Calculated properties

Crystal; System; Method; Remark; Reaction energy per added molecule from 0 to 0.9 per nm² [eV]; Reaction energy per added molecule from 0.9 to 1.8 per nm² [eV]; Reaction energy per added molecule from 1.8 to 2.7 per nm² [eV]; Reaction energy per added molecule from 2.7 to 3.6 per nm² [eV]
amorphous Al2O3 with 7.2 OH per nm²; inhibitor layer of butyl(dimethylamino)dimethylsilane (bound by SiMe2(nBu)(NMe2) + H* → SiC6H15* + C2H7N), 1.11 nm² cell; r²SCAN+rVV10; "this method missed its lab check on layers' densities and losses; one patch of a glass that a learned potential made; the slab has a lower form"; -1.36; -1.31; -0.94; -0.20